With DFT (PBEsol), we obtain for brannerite-type V2CdO6 in C2/m a minimum nearest-neighbour distance of 1.678 Å.

With DFT (PBE), we obtain for monoclinic Pb3Se2Te in C2/m a minimum nearest-neighbour distance of 3.087 Å.

With DFT (LDA), we obtain for monoclinic PdPtSe2S2 in P21/c a minimum nearest-neighbour distance of 2.141 Å.

Calculations on M'-YTaO4 in P2/c with DFT (PBE) yield a minimum nearest-neighbour distance of 1.888 Å.